Fe2Ru3CoAl6 (space group Amm2) / r2SCAN / formation energy -0.53 eV/atom
V2NbGa2 (space group P4/mbm) / r2SCAN / formation energy -0.24 eV/atom
La2Ir6Zn (space group P-3m1) / r2SCAN / formation energy -0.38 eV/atom
FePtPdNi (space group I-4m2) / HSE06 (remark: doubtful: it includes the strain energy of another functional's geometry) / formation energy -0.39 eV/atom
InSiO3 (space group P-31m) / mBEEF (remark: doubtful: it includes the strain energy of another functional's geometry) / formation energy -2.38 eV/atom
Cr8Ru (space group I4/mmm) / optB86b-vdW (remark: doubtful: it includes the strain energy of another functional's geometry) / formation energy 0.05 eV/atom
Ti4GaAlN2 (space group P-6m2) / r2SCAN / formation energy -1.32 eV/atom
Ga2Al3As3Sb2 (space group Imm2) / r2SCAN / formation energy -0.40 eV/atom
Ag4CuIn (space group Amm2) / PBEsol / formation energy 0.04 eV/atom
V2RhPd2 (space group I4/mmm) / HSE06 (remark: doubtful: it includes the strain energy of another functional's geometry) / formation energy -0.40 eV/atom
SrThCl6 (space group R-3) / PET-OMat-S+D3(BJ) (machine-learned potential) / formation energy -2.58 eV/atom
RaPo (space group Fm-3m) / PET-MAD-S 1.6 (machine-learned potential) / formation energy -1.80 eV/atom
RuZnO4 (space group P2/c) / r2SCAN / formation energy -1.14 eV/atom
Mg6Ir4ZnCdSi4 (space group Cm) / MACE-MPA-0 (machine-learned potential) / formation energy -0.50 eV/atom
Sc2N (space group I4_1/amd) / PBEsol / formation energy -1.37 eV/atom
Pb6SeS5 (space group P-62m) / HSE06 / formation energy -0.49 eV/atom